Computed values

compound; symmetry; method; mean density of states in a window of roughly ±0.2 eV centred on EF [states/eV per atom]; spin polarisation near the Fermi level [%]; maximum local spin moment [Bohr magnetons]
B2CoFe; Pmn21, #31; DFT (PBEsol); 0.612; -69.44; 1.118